DFT results

Cr2 Ge1 Rb2 Se6 [C2/m] | r2SCAN+rVV10 shifted to the HSE06 gap | refractive index at 589 nm (at 38° from a) 2.80 | refractive index at 589 nm (at 35° from c) 2.79 | refractive index at 589 nm (at 43° from b) 2.87
sodium neodymium thulium selenide Na3NdTm2Se6 [C2/m] | r2SCAN+rVV10 | electron density of states mass 1.3 m_e | effective density of conduction states at 300 K 3.8e+19 per cm³ | distance to the next conduction band 0.36 eV | hole mass 0.80 m_e | hole density of states mass 1.5 m_e | effective density of valence states at 300 K 4.4e+19 per cm³
Nb3Rh2Pd [P4/mmm] | r²SCAN | formation energy -0.41 eV per atom
Yb2FeS4 [Fd-3m] | r²SCAN | magnetic moment 0.86 μB per atom
Ca-Pd-Pt compound CaPd8Pt4 [I4/mmm] | r²SCAN | electrons per atom (filled shells, Pd 4d) 9.3 | band centre from the Fermi level (filled shells, Pd 4d) -2.40 eV | electrons per atom (filled shells, Pt 5d) 8.9 | band centre from the Fermi level (filled shells, Pt 5d) -3.32 eV
Ga1 H1 Si1 Sr1 [P3m1] | r²SCAN | mean Bader basin volume (Sr) 18.9 Å³ | mean Bader basin volume (Ga) 18.4 Å³ | mean Bader basin volume (Si) 28.9 Å³ | mean Bader basin volume (H) 8.7 Å³
K2TiOSe2 [C2/m] | HSE06 | calculated least direct gap 3.07 eV | calculated band gap with spin-orbit coupling 2.97 eV
barium bismuth fluoride BaBi2F12 [P-1] | r2SCAN+SOC | r2SCAN gap with the coupling 3.48 eV
Sc-Zr-Ir compound ScZr2Ir3 [P4/mmm] | r²SCAN | bulk modulus 190 GPa
Fe3 O12 Te4 [P21/c] | HSE06 | calculated least direct gap 1.96 eV | calculated band gap with spin-orbit coupling 1.94 eV
calcium copper silicide Ca2Cu3Si [P63/mmc] | r²SCAN | field gradient Vzz (Ca) -0.13 ×10²¹ V/m² | field gradient's asymmetry (Ca) 0.00 | quadrupole coupling size (Ca) 0.130 MHz | highest NQR line (Ca) 0.028 MHz | field gradient Vzz (Cu) -2.66 ×10²¹ V/m² | field gradient's asymmetry (Cu) 0.89
yttrium cobalt silicide YCo4Si6 [I-42m] | r²SCAN | interband ε2 (3 eV) 20 | interband ε2 (5 eV) 12
Sc-Ir-In compound ScIrIn2 [Cmcm] | r²SCAN | volume 20.5 Å³ per atom
cesium sodium mercury fluoride Cs2NaHgF6 [Fm-3m] | r²SCAN | states at Fermi level with spin-orbit coupling 0.65 per eV per atom
lanthanum chromium carbide LaCrC [P4/nmm] | r2SCAN+rVV10 | states at the Fermi level 0.68 per eV per atom
Cs1 O6 Ru1 Te1 [Imma] | r²SCAN | distance to the next valence band of its spin 0.00 eV
Ca-Sc-Co compound CaSc2Co9 [R-3m] | r²SCAN | electrons per atom (filled shells, Sc 3d) 2.0 | band centre from the Fermi level (filled shells, Sc 3d) -2.27 eV | electrons per atom (filled shells, Co 3d) 7.8 | band centre from the Fermi level (filled shells, Co 3d) -2.77 eV
Na2 O1 S2 Ti1 [P21/c] | r²SCAN | quadrupole coupling size (O) 0.491 MHz | highest NQR line (O) 0.131 MHz
platinum oxide Pt2O3 [Cmmm] | r²SCAN | unscreened plasma energy of free electrons 1.88 eV | least unscreened plasma energy over polarisations 1.18 eV | sunlight absorbed by an opaque piece 60 % | daylight through a 10 nm film 38 % | width of hyperbolic range 0.19 eV | mean interband ε2 from 800 to 2500 nm 12
Cs2TcBr2Cl4 [C2/m] | r2SCAN+rVV10 | hole mass (along c) 5.1 m_e | hole mass (along b) 5.1 m_e | hole mass (along a) 23 m_e
Mo-Co-Ni compound MoCoNi [Imm2] | r²SCAN | largest spin moment within a sphere 1.27 μB
HfTa2N [P4/nmm] | r²SCAN | shear modulus 82.3 GPa | Young's modulus 220 GPa | Poisson ratio 0.34 | density 15.2 g/cm³ | hydrostatic bulk modulus 224 GPa | universal anisotropy index 0.46
Mg-Zn-Sn compound MgZn4Sn [F-43m] | r²SCAN | mean Bader basin volume (Mg) 6.9 Å³ | mean Bader basin volume (Zn) 17.7 Å³ | mean Bader basin volume (Sn) 26.4 Å³
scandium rhodium antimonide ScRh2Sb [I4/mmm] | r²SCAN | field gradient Vzz (Sc) -1.58 ×10²¹ V/m² | field gradient's asymmetry (Sc) 0.00 | quadrupole coupling size (Sc) 8.40 MHz | highest NQR line (Sc) 1.80 MHz | field gradient Vzz (Rh) -3.12 ×10²¹ V/m² | field gradient's asymmetry (Rh) 0.00
magnesium carbide MgC2 [P42/mnm] | r2SCAN shifted to the HSE06 gap | refractive index at 589 nm (across c) 2.14 | refractive index at 589 nm (along c) 1.91
MgCu5Al2 [I41/amd] | r²SCAN | absorption of a small sphere in water (400 to 700 nm) 17 μm²/μm³ | absorption of a small sphere in water (700 to 1350 nm) 4.7 μm²/μm³
Rh-Pd-Au compound RhPd2Au [R-3m] | r²SCAN | field gradient Vzz (Rh) 1.62 ×10²¹ V/m² | field gradient's asymmetry (Rh) 0.00 | field gradient Vzz (Pd) 2.05 ×10²¹ V/m² | field gradient's asymmetry (Pd) 0.00 | quadrupole coupling size (Pd) 32.7 MHz | highest NQR line (Pd) 9.82 MHz
Rb2TiSi3O9 [P63/m] | r2SCAN shifted to the HSE06 gap | refractive index at long wavelengths 1.71 | electronic permittivity 2.91 | refractive index at 589 nm 1.73 | birefringence at long wavelengths 0.045 | birefringence at 589 nm 0.050 | Abbe number 39
Ca2 Ge2 Mn2 N1 [C2/m] | r²SCAN | magnetic moment 0.00 μB per atom
Ni-Cu-Zn compound NiCu5Zn4 [P4/mmm] | r²SCAN | volume 12.1 Å³ per atom
C11H12ClF3N2O2RuS [P-1] | r2SCAN+rVV10 | energy above hull 358 meV/atom | cohesive energy 4.66 eV/atom | density 2.03 g/cm³
Se2 Te4 V3 [C2/m] | r2SCAN+rVV10 | nearest neighbours (V–Se) 2.46 Å | nearest neighbours (V–Te) 2.58 Å